Calculated properties

## m-hafnium oxide, vanadium dopant on a Hf site, charge -1, spin 1, about C1 symmetry, nucleus: V with 7 O at 2.02 to 2.30 Å, part of the defect and with the most spin
r2SCAN on HSE06 geometries results
atomic spin population (Voronoi partitioning): 1.874 electrons